Calculated properties

Formula	Symmetry	System	Theory	Remark	Result
α-Ga2O3	-	S at the O position (S(O))	r²SCAN	this charge state isn't settled	Bader charge of the S atom (defect charge +6) 2.60 e; Bader charge of the S atom (defect charge +5) 1.85 e; Bader charge of the S atom (defect charge 0) -0.99 e
α-MoTe2	-	S at the Te position (S(Te))	r2SCAN+rVV10	-	Bader charge of the S atom (defect charge 0) -0.82 e
A-La2O3	-	S at the O position (S(O)), on the 1a site with 6 La + 6 O neighbours at a mean 2.94 Å	r²SCAN	this charge state isn't settled	Bader charge of the S atom (defect charge +2) -0.24 e
ferroelectric LiNbO3	-	S at the O position (S(O))	r²SCAN	this charge state isn't settled	Bader charge of the S atom (defect charge -1) -1.08 e
sapphire (Al2O3)	-	S at the O position (S(O))	r²SCAN	-	Bader charge of the S atom (defect charge +4) 0.99 e; Bader charge of the S atom (defect charge +2) -0.50 e; Bader charge of the S atom (defect charge +1) -1.12 e; Bader charge of the S atom (defect charge 0) -1.67 e
GaAl7N8	Cm	S on N's site, an ordered alloy, on the 4b site with 4 Al neighbours at a mean 1.89 Å	r²SCAN	-	Bader charge of the S atom (defect charge +1) -1.74 e
CN4Si2	Aea2, No. 41	S at the N position (S(N)), on the 8b site with 1 C neighbours at a mean 1.21 Å	r²SCAN	-	Bader charge of the S atom (defect charge +1) 0.18 e; Bader charge of the S atom (defect charge 0) -0.53 e; Bader charge of the S atom (defect charge -1) -1.33 e
cubic O3Y2	Ia-3, No. 206	S at the O position (S(O))	r²SCAN	-	Bader charge of the S atom (defect charge +6) 2.54 e; Bader charge of the S atom (defect charge +4) 0.95 e; Bader charge of the S atom (defect charge +2) -0.33 e; Bader charge of the S atom (defect charge 0) -1.35 e
alpha-quartz O2Si	-	S at the O position (S(O))	r²SCAN	-	Bader charge of the S atom (defect charge +1) -0.81 e; Bader charge of the S atom (defect charge 0) -1.47 e; Bader charge of the S atom (defect charge -2) -1.48 e
hafnon (HfO4Si)	-	S at the O position (S(O))	r²SCAN	-	Bader charge of the S atom (defect charge +4) 1.13 e; Bader charge of the S atom (defect charge +2) -0.20 e; Bader charge of the S atom (defect charge +1) -0.79 e; Bader charge of the S atom (defect charge 0) -1.31 e; Bader charge of the S atom (defect charge -2) -1.17 e